Calculated properties

Sn₂SiGeO₈ (space group Pm) / PBEsol+D3(BJ) (remark: doubtful: it includes the strain energy of another functional's geometry) / ΔE_mix vs. Pmn21 SnSiO₄ and Pmn21 SnGeO₄: 2.837 meV/atom
Mg₃H₄O₅ (space group P3̄m1), neutral oxygen vacancy defect (site 2 of 3), supercell size: 48 atoms / HSE06@PBE / calculated largest spacing between adjacent energy levels near the Fermi level: 5.930 eV / calculated ε(lowest unoccupied) − ε(highest occupied): 5.930 eV